First-principles data

According to r2SCAN+rVV10//rev-vdW-DF2, Al(C<sub>2</sub>H<sub>5</sub>)<sub>2</sub>Cl adsorbed on the Al/Co-terminated CoAl(110) surface (remark: the same calculation in rev-vdW-DF2 missed its lab check; the slab's lower magnetic state isn't used) has an adsorption energy (negative values indicate binding) of -1.98 eV and a formation energy referenced to solid Al and gas-phase CH<sub>4</sub>, HCl and H<sub>2</sub> of 0.03 eV.
At the RPBE-D3//r2SCAN+rVV10 level, SiMe3(NEt2) adsorbed on α-cristobalite SiO2(101) with 4.9 single silanols per nm² (coverage 0.61 per nm², intact) (remark: the same calculation in r2SCAN+rVV10 missed its lab check) shows an E<sub>ads</sub> (negative for stable adsorption) of -0.97 eV.
At the RPBE level, SiH<sub>3</sub> on Ir(111) bearing a (2×2) quarter layer of O at fcc sites (coverage 0.98 per nm², intact) (remark: not checked against measurements; at best metastable, as a reacted form is lower in r2SCAN+rVV10) shows an E<sub>ads</sub> (negative for stable adsorption) of -2.11 eV.
According to ωB97M-V//r2SCAN+rVV10, amorphous Al<sub>2</sub>O<sub>3</sub> bearing 7.2 OH per nm², with adsorbed BCl<sub>3</sub> (coverage 0.90 per nm², intact) (remark: not checked against measurements; one small patch, and a learned potential made the glass; the surface is metastable, as it has a lower form; a bond of the surface opens) has an E<sub>ads</sub> (negative for stable adsorption) of -1.99 eV.
According to RPA@PBEsol//r2SCAN+rVV10, HF on clean Si(111)-(2×2) with adatoms and rest atoms (coverage 0.65 per nm², intact) (remark: not checked against measurements; at best metastable, as a reacted form is lower in r2SCAN+rVV10) has an E<sub>ads</sub> (negative for stable adsorption) of -0.24 eV.
According to r2SCAN+rVV10, (benzene)(1,3-cyclohexadiene)ruthenium adsorbed on Si0.5Ge0.5(100)-(2×1), with one H on each dimer atom (coverage 0.82 per nm², intact) (remark: not checked against measurements; one random arrangement of the alloy; at best metastable, as a reacted form is lower in r2SCAN+rVV10) has an E<sub>ads</sub> (negative for stable adsorption) of -0.59 eV.
According to ωB97M-V//r2SCAN+rVV10, AlMe3 adsorbed on bare monoclinic HfO2(-111) (coverage 0.76 per nm², intact) (remark: not checked against measurements; counts from the monomer, though the vapour can be largely dimers) has an E<sub>ads</sub> (negative for stable adsorption) of -2.42 eV.
According to optB88-vdW//rev-vdW-DF2, cyclic CH<sub>2</sub>CH<sub>2</sub>CH<sub>2</sub>CH<sub>2</sub>CHCH adsorbed on the Mo(321) surface (remark: the same calculation in rev-vdW-DF2 missed its lab check) has an adsorption energy (negative values indicate binding) of -1.82 eV and an E<sub>form</sub> using CH<sub>4</sub> gas and H<sub>2</sub> gas as references of 3.40 eV.
According to rev-vdW-DF2, SF<sub>4</sub> on clean Rh(111) (coverage 1.01 per nm², intact) (remark: the same calculation in r2SCAN+rVV10 missed its lab check) has an E<sub>ads</sub> (negative for stable adsorption) of -1.09 eV.
At the r2SCAN+rVV10//rev-vdW-DF2 level, HCl adsorbed on Si-terminated CoSi2(111) precovered with 16.1 Si per nm² (1.12 nm² cell) (remark: the same calculation in rev-vdW-DF2 missed its lab check on clean surfaces) shows an adsorption energy (negative values indicate binding) of -0.20 eV and a change in E<sub>ads</sub> with respect to the pristine surface (positive = less strongly bound) of 0.02 eV.
According to r2SCAN+rVV10 in VASP, SiMe3Cl adsorbed on Ru(0001), with a full layer of H in fcc hollows (coverage 0.99 per nm², intact) (remark: not checked against measurements) has an E<sub>ads</sub> (negative for stable adsorption) of -0.44 eV.
According to r2SCAN+rVV10//rev-vdW-DF2, CH3CHO adsorbed on Ni/Si-terminated NiSi(111) (remark: the same calculation in rev-vdW-DF2 missed its lab check) has an adsorption energy (negative values indicate binding) of -2.28 eV and a formation energy referenced to gas-phase CH<sub>4</sub>, H<sub>2</sub>O and H<sub>2</sub> of 0.59 eV.
At the optB88-vdW//rev-vdW-DF2 level, NO on Si-terminated tetragonal MoSi<sub>2</sub>(112) (remark: the same calculation in rev-vdW-DF2 missed its lab check; the surface itself rearranges) shows an adsorption energy (negative values indicate binding) of -2.59 eV and a formation energy referenced to gas-phase NH<sub>3</sub>, H<sub>2</sub>O and H<sub>2</sub> of 1.51 eV.
According to ωB97M-V//r2SCAN+rVV10, Si<sub>2</sub>Cl<sub>6</sub> on bare beta-Ga<sub>2</sub>O<sub>3</sub>(010) (coverage 0.73 per nm², intact) (remark: not checked against measurements; partly dissociated, with a bond stretched by over 18%; the surface is metastable, as it has a lower form; at best metastable, as a reacted form is lower in r2SCAN+rVV10) has an E<sub>ads</sub> (negative for stable adsorption) of -3.23 eV.
According to r2SCAN+rVV10, trisilylamine adsorbed on bare Cu(111) (coverage 1.14 per nm², intact) (remark: this method missed its lab check) has an E<sub>ads</sub> (negative for stable adsorption) of -1.32 eV.
At the optB88-vdW//rev-vdW-DF2 level, the I adatom on Si-terminated TiSi(210) (lattice parameters b < c < a) (remark: the same calculation in rev-vdW-DF2 missed its lab check) shows an adsorption energy (negative values indicate binding) of -2.70 eV and an E<sub>form</sub> using HI gas and H<sub>2</sub> gas as references of -1.62 eV.
According to HSE06-D3//r2SCAN+rVV10, atomic O on the (2×1)-reconstructed germanium (100) surface whose dimers each carry one OH and one H, with OH always on the same side of the row (coverage 0.78 per nm²) (remark: not checked against measurements; a bond of the surface opens) has an E<sub>ads</sub> (negative for stable adsorption) of -5.33 eV and an adsorption energy E<sub>ads</sub>, with ½ E(O<sub>2</sub>) as the adsorbate reference of -2.61 eV.
According to rev-vdW-DF2//r2SCAN+rVV10, SiMe4 adsorbed on β-Si3N4(0001) with 6.0 F and 6.0 NH per nm² (coverage 0.67 per nm², intact) (remark: not checked against measurements) has an E<sub>ads</sub> (negative for stable adsorption) of -0.31 eV.
At the rev-vdW-DF2 level, Al(C<sub>2</sub>H<sub>5</sub>)Br<sub>2</sub> adsorbed on the Al/Sc-terminated Al<sub>3</sub>Sc(111) surface (remark: this method missed its lab check; some starts fell apart, so it may be short-lived) shows an adsorption energy (negative values indicate binding) of -2.05 eV and a formation energy referenced to solid Al and gas-phase HBr, CH<sub>4</sub> and H<sub>2</sub> of -2.79 eV.
According to RPBE//rev-vdW-DF2, Ni(iPr-amd)2 adsorbed on Al/Ni-terminated NiAl(110) precovered with 0.6 iPr-amd per nm² (1.64 nm² cell, iPr-amd: N,N'-diisopropylacetamidinate) (remark: the same calculation in rev-vdW-DF2 missed its lab check on clean surfaces) has an adsorption energy (negative values indicate binding) of 0.78 eV.
At the r2SCAN+rVV10 level, PH<sub>3</sub> precursor or reactant on a fluorinated monoclinic ZrO<sub>2</sub>(-111) surface with 18.0 fluorine atoms per nm² (coverage 0.75 per nm², intact) (remark: not checked against measurements; the surface is metastable, as it has a lower form; a bond of the surface opens) shows an E<sub>ads</sub> (negative for stable adsorption) of -0.65 eV.
According to r2SCAN+rVV10, XeF<sub>2</sub> adsorbed on monolayer WSe<sub>2</sub> (freestanding) (coverage 0.66 per nm², intact) (remark: not checked against measurements) has an E<sub>ads</sub> (negative for stable adsorption) of -0.28 eV.
At the rev-vdW-DF2//r2SCAN+rVV10 level, OH adsorbed on hydroxylated anatase TiO2(001), with 4.7 terminal OH per nm² (coverage 0.78 per nm², intact) (remark: not checked against measurements; the real surface's reconstruction is left out) shows an E<sub>ads</sub> (negative for stable adsorption) of -0.97 eV.
According to rev-vdW-DF2//r2SCAN+rVV10, AlMe2(OiPr) adsorbed on hydroxylated wurtzite ZnO(10-10), with 3.0 terminal OH, 3.0 bridging OH and 3.0 H2O per nm² (coverage 0.75 per nm², intact) (remark: not checked against measurements; counts from the monomer, though the vapour can be largely dimers) has an E<sub>ads</sub> (negative for stable adsorption) of -1.85 eV.